First-principles data

According to r²SCAN+rVV10, platinum indium telluride (PtInTe4) [P2/m] has an exfoliation energy of 32.3 meV/Å^2 and a non-dispersion part of the exfoliation energy of 15.0 meV/Å^2. At the r2SCAN level, potassium lead bismuth selenide (KPb2BiSe4) [R-3m] shows a V/N of 30.5 A^3/atom. At the r2SCAN level, the (0001) face of zirconium nitride (Zr19N20) [P-3m1] shows an E_surf of 0.19 J/m2. According to r2SCAN, the (2-10) surface of Li12Al13O26 [P-1] has a work function Φ of 6.65 eV. According to r²SCAN+rVV10, Bi2B3Br3 [P1] has an incompressibility of 13 GPa. At the r²SCAN+rVV10 level, Cs3Sc6S10 [Pm] shows an incompressibility of 43 GPa. At the the study of a defect (r²SCAN+rVV10, against HSE06's band edges, with one trapped carrier's self-interaction removed) level, Li substituting for Mg (LiMg) in olivine-type Mg2SiS4 shows a ΔHf of the defect at EF = E_VBM + Eg/2 in its most favorable growth limit of -0.26 eV. According to r2SCAN, K2NaSrCaY3Mn4O16 [P-1] has a highest magnetic moment on any atom of 2.39 μB, a magnetic polarization J of 0.00 T and a lowest energy among non-FM spin configurations, referenced to FM of -21 meV per magnetic atom. According to r2SCAN, FePtP6 [Pn-3] has a V/N of 15.4 A^3/atom. According to r2SCAN, KBa7Sc4Nb4O24 [P-43m] has a magnetic moment of 0.00 Bohr magnetons per atom. At the r²SCAN+rVV10 level, BaLa2O2N [P-3m1] shows a shear modulus of 59 GPa and a modulus of elasticity in tension of 152 GPa. According to HSE06, BeSiO3 [R-3c] has a formation energy of -2.63 eV atom⁻¹.